Simulation summary

| Formula | System | Theory | Remark | Result |
|---|---|---|---|---|
| 2H-tungsten disulfide | Sc on the W site | G₀W₀@r2SCAN + r2SCAN+rVV10 relaxation energies | less sure for a partly filled d or f shell; a doubtful quasiparticle; not converged with the cell's size; not checked against measurements | (0/−) thermodynamic transition level above the valence band edge 0.18 eV |
| interstitial H in amorphous In-Zn oxide (In:Zn = 1:2) | 156-atom sample no. 4 | DD-PBE0 + transition-state theory with r2SCAN prefactors | a learned potential made the glass; the activation energy is too high, to judge by measurements | activation energy for defect diffusion (charge +1, 100–400 °C) 1.12 eV; log10 of the pre-exponential factor of the diffusion coefficient in cm²/s, q = +1, from 100 to 400 °C -1.5 |
| BH3 adsorbed on Rh(111) precovered with 6.0 Cl per nm² | 1.01 nm² cell | rev-vdW-DF2 | - | q_Bader(ads) 0.05 e; adsorption-induced work function change 0.21 eV; top harmonic vibrational frequency of the adsorbed species 2493 cm-1 |
| amorphous Al2O3 film surface with an areal OH density of 7.2/nm² | reaction O-H* + Mo(NMe2)4 → O-Mo(NMe2)3* + HNMe2 (Mo(NMe2)4 = tetrakis(dimethylamido)molybdenum), 1.11 nm² periodic slab model | rev-vdW-DF2//r2SCAN+rVV10 | not checked against measurements; one patch of a glass that a learned potential made; the slab has a lower form | ΔE_rxn (separated reactants → separated products) -0.61 eV; net reaction energy with reactants and products at infinite separation and the surface annealed -1.14 eV |
| clean (111) facet of Cu | reaction Hf(NMe2)4 → C8H23HfN4* + H* (by C-H scission; Hf(NMe2)4 = tetrakis(dimethylamido)hafnium) at a full inhibitor layer of 3-hexyne (bound by hexyne → C6H9* + ½ H2; 2.7 per nm²), 1.48 nm² supercell, gas pressure 10 Pa | transition-state theory on r2SCAN+rVV10 | not checked against measurements; an unconfirmed saddle; the inhibitors move aside, over an unknown barrier; with estimated vibrations | Arrhenius activation energy referenced to the adsorbed state at 250 °C 1.47 eV; log10 of the frequency factor for reaction of the adsorbed molecule in s⁻¹ at 250 °C 9.9; log10 of the rate constant from the adsorbed state in s⁻¹ at 250 °C -4.2; lg of the reactive collision probability at the surface at 250 °C -17.9 |
| an isolated pair of neutral Ca and Sc atoms | lowest electronic state found, head-on collision, by centre-of-mass energy | scalar-relativistic ωB97M-V | not checked against measurements | turning-point distance for a collision energy of 1 eV 2.500 Å; turning-point distance for a collision energy of 3 eV 2.006 Å; turning-point distance for a collision energy of 10 eV 1.595 Å; turning-point distance for a collision energy of 30 eV 1.286 Å; turning-point distance for a collision energy of 100 eV 0.962 Å; turning-point distance for a collision energy of 300 eV 0.719 Å |
| TiF* + H* → Ti* + HF* over the N/Ti-terminated TiN (100) surface | - | harmonic transition-state theory on optB88-vdW//rev-vdW-DF2 | the same calculation in rev-vdW-DF2 missed its lab check on barriers; a structure isn't fully relaxed; freeing the products takes more than this barrier; a reactant or product has no intact minimum | log10 of the forward rate coefficient in s⁻¹ per surface site at 200 °C, for unit coverages of the reactants -10.4; log10 of the forward rate coefficient in s⁻¹ per surface site at 300 °C, for unit coverages of the reactants -6.3; log10 of the forward rate coefficient in s⁻¹ per surface site at 400 °C, for unit coverages of the reactants -3.4 |
| gaseous InCl2(OPh) | name: dichloro(phenoxo)indium | ωB97M-V//ωB97X-D3(BJ) | not checked against measurements | vertical ionisation energy (VIE) 8.44 eV; adiabatic IP 7.89 eV; vertical electron affinity 1.03 eV; adiabatic electron affinity 2.50 eV; anion vertical detachment energy 3.56 eV |
| a 5-atom Mo cluster on Ru(0001), with a quarter layer of O in hcp hollows (2×2) | unreacted with the surface | PBEsol | the same calculation in r2SCAN+rVV10 missed its lab check; a larger cell may hold a lower, longer shape; rests on an intact structure that is metastable against reacting with the surface; the flat form may be barely stable, or a saddle | energy of the heaped or upright form less the flat-lying form -1.00 eV |
| addition MoO2I2(g) + SiH2Cl2(g) → MoO(SiH2ClO)ClI2(g) | - | PW6B95-D3(BJ)//ωB97X-D3(BJ) | not checked against measurements | H(products) − H(reactants) at 298 K -26.5 kJ/mol |
| amorphous In-Ga-Zn oxide (In:Ga:Zn = 1:3:6) | Zn atom (bonded to 4 O; 2.52 Å from the defect) at an O vacancy holding one H (charge -1; as H on metal; the missing O was bonded to 1 Ga and 3 Zn; nearest metals Ga at 1.7 Å, Zn at 2.0 Å, Zn at 2.7 Å, Zn at 3.1 Å and Zn at 3.2 Å) | r2SCAN | not checked against measurements; a learned potential made the glass; it may ionize in a larger cell; metals trap two of the electrons, and in HSE06 such forms are almost never as stable as charge +1; without the cell's charged background, about 0.2 eV higher per unit of positive charge; with the core hole its sign may differ | initial-state Zn 1s core-level binding energy shift relative to the Zn average in the defect-free film 0.16 eV; Zn 1s binding energy shift in the initial-state approximation, relative to the same atom without the defect 0.42 eV |
| H⁻ formation from gaseous HCOF by electron-induced ion-pair dissociation, leaving FCO⁺ | - | PBE0-D3(BJ)//ωB97X-D3(BJ) | not checked against measurements | thermochemical reaction threshold ΔE(0 K) 13.04 eV |
| amorphous 2:1:3 indium-gallium-zinc oxide | Zn atom (neighbours O at 1.91, 1.97, 1.97 and 2.07 Å; nearest metal Zn at 2.78 Å; 2.85 Å from the defect) at interstitial H (charge 0; as H on metal; nearest metals Zn at 1.7 Å, In at 2.0 Å, Zn at 2.8 Å, Zn at 2.9 Å and Zn at 3.0 Å) | r2SCAN | a learned potential made the glass; the structure isn't a minimum in HSE06; the isotropic part lacks core polarization; this form is never the stable one in HSE06 | zinc-67 isotropic hyperfine constant -5.8 MHz; ⁶⁷Zn hyperfine principal value (smallest in magnitude) -5.5 MHz; zinc-67 principal hyperfine parameter A of intermediate magnitude -5.6 MHz; largest-magnitude principal component of the zinc-67 hyperfine interaction -6.2 MHz |
| gas-phase dissociative electron attachment e⁻ + TiF4(SMe2) → TiF4⁻ + Me2S | - | ωB97M-V//ωB97X-D3(BJ) | not checked against measurements | thermochemical reaction threshold ΔE(0 K) -1.24 eV |
| the reaction cyclo[CCH2CH2CHCH(O)CH2CH2CH]* + O* → cyclo[CCCH2CH2CH(O)CHCH2CH2]* + OH* on Ir(211) | - | optB88-vdW//rev-vdW-DF2 | the same calculation in rev-vdW-DF2 missed its lab check | ΔE‡ from the separately adsorbed reactants 1.65 eV |
| polar orthorhombic (Pca21) ZrO2 with La on 6.25% of the cation sites and H on 3.12% of the anion sites | stress-free, one quasi-random Zr30La2O62H2 cell, single domain, axis 1 the long one and 3 along the polarization as counted from fluorite | HSE06 | not checked against measurements | d33 -1.8 pm/V; d31 -4.9 pm/V; d32 -2.3 pm/V; d15 -4.8 pm/V; d24 6.4 pm/V; effective piezoelectric coefficient d33,f of a clamped film along c -3.84 pm/V |
| gas-phase dissociation InCl2(NSi2H6)⁺ → InCl2 + NSi2H6⁺ (rearranged) | - | ωB97M-V//ωB97X-D3(BJ) | not checked against measurements; the ion is at best metastable | fragmentation energy at 0 K -0.19 eV |
| uncovered (110) face of tungsten | surface W atom (bonded to 10 W, and to F of the adsorbate; level with the adsorbate-free surface's top heavy atom; one of 5 alike) beside reacted SF6 (split into FS (on W) and 5 × F (on W)), coverage = 0.88/nm2 | r2SCAN ΔSCF on r2SCAN+rVV10 geometries | its lab check passed, but had no case like this; other products may be lower | binding energy Eb of the tungsten 4f7/2 level with respect to the Fermi energy after calibration to one experimental line 31.35 eV; tungsten 4f7/2 core-electron binding energy shift (ΔCEBE) from the same level in the substrate -0.04 eV; W 4f7/2 CLS in the initial-state approximation, relative to the substrate peak 0.12 eV; final-state (screening) contribution to the W 4f7/2 binding energy shift from the substrate line -0.16 eV |
| gas-phase ion-pair formation e⁻ + BH(NMe2) → BH⁻ + NMe2⁺ + e⁻ | - | CCSD(T)//ωB97X-D3(BJ) | not checked against measurements; a ground state's spin is unsure; the ion is taken intact, though it has a lower isomer | thermochemical reaction threshold ΔE(0 K) 13.39 eV |
| Si(001)-(2×1):H surface (termination intact outside the sites involved) | band of the antisymmetric C-H stretch of CH3 bonded to Si (2 modes per cell) at the reacting site after the step SiH3CH3(g) → SiH2CH3* + H* (at the two atoms of one dimer (bare Ge and bare Ge)), slab model with a cell area of 2.4 nm² | PBEsol | the product may have lower forms | bond length averaged over the stretching bonds 1.102 Å |
| the reaction Rh(Me-amd)* + H* → Rh* + HMe-amd* on Si-terminated MnP-type RhSi(011) (axes b < a < c) | HMe-amd: N,N'-dimethylacetamidine, Me-amd: N,N'-dimethylacetamidinate | rev-vdW-DF2 | this method missed its lab check; the saddle is only one stage's, and another may be higher; DFT didn't follow the whole path | ΔE‡ from the separately adsorbed reactants 0.82 eV |
| breaking of the Si-Sn bond in a cluster model of SiGeSn, SiF3-SnH3, on reaction with OH⁻ in the aqueous phase | associative pathway, 3 additional explicit waters, etchant concentration 1 mol/L | DLPNO-CCSD(T)/CBS//B3LYP-D4 plus ωB97M-V/SMD solvation | this method missed its lab check; in ωB97M-V/SMD it lies below a neighboring minimum, so is no barrier from that side | TS4 Gibbs energy ΔG referenced to the separate reactants at 25 °C (transfer of hydrogen) -67.7 kJ/mol |
| NF3/monoclinic HfO2(-111) adsorption system, bare surface | coverage 0.76 per nm², reacted: split into NO (with O from the surface, unbound) and 3 × F (on Hf), 3 F-N bonds opened | HSE06-D3//r2SCAN+rVV10 | not checked against measurements; other products may be lower | reaction energy for chemisorption from the gas, with reaction at the surface (negative = exothermic) -5.81 eV |
| one sodium atom on an unsupported 1H-MoS2 monolayer with two neighbouring sulfur vacancies on the upper side | at its adsorption site for approach from above | r2SCAN+rVV10 | - | Bader partial charge of sodium 0.89 e; Hirshfeld moment on Na 0.01 μ_B; total spin magnetic moment 1 μ_B; d_min(Na–Mo) 3.26 Å |